DFT results

[transition-state theory on HSE06-D3(BJ)//r²SCAN+rVV10 with a ωB97M-V cluster correction] (101) face of α-cristobalite (SiO2) bearing 4.9 single silanols (≡Si–OH) per square nanometre, reaction O-Si(NMe2)3* + H2O → O-Si(NMe2)2(OH)* + HNMe2 (co-reactant's ligand exchange; following O-H* + Si(NMe2)4 → O-Si(NMe2)3* + HNMe2; the grafted Si is bonded to one O of the surface), simulation cell of area 1.63 nm² (remark: r2SCAN+rVV10 missed its lab check on barriers): base-10 log of the elementary-step rate constant, in s⁻¹, from the adsorbed initial state at 300 °C = 0.4, base-10 log of the elementary-step rate constant, in s⁻¹, from the adsorbed initial state at 400 °C = 2.1